Computed values

Formula & Case & Method & Remark & Result \\
\hline
gaseous Sb(NMe2)3 & name: tris(dimethylamido)antimony & ωB97M-V//ωB97X-D3(BJ) & not checked against measurements & vertical ionization energy 7.60 eV; adiabatic ionization energy 7.11 eV \\
gaseous AlMe(nBu) & name: butyl(methyl)aluminium & B2GP-PLYP-D3(BJ)//ωB97X-D3(BJ) & not checked against measurements & vertical ionization energy 6.62 eV; vertical electron affinity 0.42 eV; adiabatic electron affinity 0.88 eV; anion vertical detachment energy 1.11 eV \\
gaseous GaMe3(AsH3) & name: (arsine)trimethylgallium & B2GP-PLYP-D3(BJ)//ωB97X-D3(BJ) & not checked against measurements & vertical ionization energy 9.00 eV; adiabatic ionization energy 7.97 eV \\
gaseous Lu(OH)2 & name: dihydroxolutetium & r2SCAN-D4//ωB97X-D3(BJ) & not checked against measurements & vertical ionization energy 6.20 eV; adiabatic ionization energy 6.09 eV; vertical electron affinity 0.68 eV; adiabatic electron affinity 0.73 eV; anion vertical detachment energy 0.76 eV \\